low-temperature germanium disulfide (space group Fdd2), aluminum-on-germanium substitution, Wyckoff position 8a at (0, 0, 0), chemical potentials most favourable to the defect by r²SCAN+rVV10 with HSE06 band edges -> formation energy for EF in the middle of the band gap 0.39 eV
CsSm(CO3)2 (space group C2/c), cesium vacancy, at the chemical potential limit most favorable to the defect by r²SCAN with HSE06 band edges (remark: further charges may be stable) -> formation energy for EF in the middle of the band gap 0.00 eV
BiTa7O19 (space group P-6c2), Ni on Ta's site, site 2c at 1/3 2/3 0, in the growth that favours it most by r²SCAN with HSE06 band edges (remark: further charges may be stable) -> formation energy for EF in the middle of the band gap 1.26 eV
ZnAs2 (space group P43212), As vacancy, site 8b at 0.0 0.98 0.87, in the growth that favours it most by r²SCAN with HSE06 band edges -> formation energy for EF in the middle of the band gap 2.10 eV
HfO2 (space group Pca21), interstitial Li, in the growth that favours it most by r²SCAN with HSE06 band edges (remark: further charges may be stable) -> formation energy for EF in the middle of the band gap 0.26 eV
Ag4SiO4 (space group P42/n), B on Si's site, in equilibrium with the phases into which the crystal would decompose by r²SCAN with HSE06 band edges (remark: further charges may be stable) -> formation energy for EF in the middle of the band gap 0.66 eV
moskvinite-(Y) (KNa2YSi6O15), fluorine-on-oxygen substitution, 16j site at (0.19, 0.09, 0.08), most favorable growth conditions for the defect by r²SCAN with HSE06 band edges -> formation energy for EF in the middle of the band gap 0.14 eV
GaAlO3 (space group R32), interstitial H, in the growth that favours it most by r²SCAN with HSE06 band edges -> formation energy for EF in the middle of the band gap 1.30 eV
Sr2ZnSbP (space group P21/m), La on Sr's site, site 2e at 0.23 0.25 0.97, in the growth that favours it most by r²SCAN+rVV10 with HSE06 band edges -> formation energy for EF in the middle of the band gap 0.51 eV
stannite Cu2ZnGeS4 (space group I-42m), Tb on Cu's site, in the growth that favours it most by r²SCAN with HSE06 band edges (remark: further charges may be stable) -> formation energy for EF in the middle of the band gap 3.20 eV
aluminum molybdate (space group Pbcn), carbon-on-oxygen substitution, 8d site (0.02, 0.18, 0.42), growth conditions most favorable to the defect by r²SCAN with HSE06 band edges (remark: further charges may be stable) -> formation energy for EF in the middle of the band gap 5.14 eV
zinc sulfate (space group Pnma), fluorine-on-oxygen substitution, 4c site (0.13, 0.25, 0.77), most favorable growth conditions for this defect by r²SCAN with HSE06 band edges (remark: By its imaginary polar vibration the perfect crystal would distort at 0 K, and these numbers are for the undistorted form) -> formation energy for EF in the middle of the band gap 1.06 eV
chromium trioxide (space group Ama2), arsenic-on-chromium substitution, equilibrated with the crystal's decomposition phases by r²SCAN+rVV10 with HSE06 band edges -> formation energy for EF in the middle of the band gap 1.91 eV
Mg5Se4S (space group Immm), S vacancy, in the growth that favours it most by r²SCAN with HSE06 band edges (remark: further charges may be stable) -> formation energy for EF in the middle of the band gap 0.04 eV
ordered CuInTe0.5S1.5 (space group C2), tin-on-indium substitution, at the chemical potential limit most favorable to the defect by r²SCAN with HSE06 band edges -> formation energy for EF in the middle of the band gap 0.36 eV
CaAl2Te4 (space group P4/nbm), tellurium antisite on the aluminum site, defect at 2d (0.75, 0.25, 0.5), synthesis conditions under which it forms most readily by r²SCAN+rVV10 with HSE06 band edges -> formation energy for EF in the middle of the band gap 1.76 eV
Janus SnSeS (space group P3m1), F on Se's site, in the growth that favours it most by r²SCAN+rVV10 with HSE06 band edges (remark: further charges may be stable) -> formation energy for EF in the middle of the band gap 0.04 eV
Na3NdSc2Te6 (space group C2/m), fluorine-on-tellurium substitution, 8j site at (0.25, 0.18, 0.27), most favorable growth conditions for the defect by r²SCAN+rVV10 with HSE06 band edges -> formation energy for EF in the middle of the band gap 0.55 eV
InAl3Sb4 (space group P-43m), Al vacancy, in the growth that favours it most by r²SCAN+rVV10 with HSE06 band edges (remark: further charges may be stable) -> formation energy for EF in the middle of the band gap 2.04 eV
PtSi3As2 (space group P1), P on As's site, site 1a at 0.94 0.56 0.59, in the growth that favours it most by r²SCAN with HSE06 band edges -> formation energy for EF in the middle of the band gap -0.02 eV
Ag2InBS4 (space group I-4), indium vacancy, at the chemical potential limit most favorable to the defect by r²SCAN with HSE06 band edges -> formation energy for EF in the middle of the band gap 1.88 eV
M'-yttrium tantalate (space group P2/c), oxygen vacancy, 4g position, fractional coordinates 0.27, 0.44, 0.99, growth environment where the defect forms most readily by r²SCAN with HSE06 band edges -> formation energy for EF in the middle of the band gap -0.12 eV
ordered BeTe0.6Se0.4 (space group I-4m2), iodine-on-tellurium substitution, defect at 4f (0, 0.5, 0.64), synthesis conditions under which it forms most readily by r²SCAN with HSE06 band edges -> formation energy for EF in the middle of the band gap 1.26 eV
Sr2BN2F (space group Pnma), Tb on Sr's site, site 4c at 0.03 0.25 0.16, in the growth that favours it most by r²SCAN with HSE06 band edges -> formation energy for EF in the middle of the band gap -0.16 eV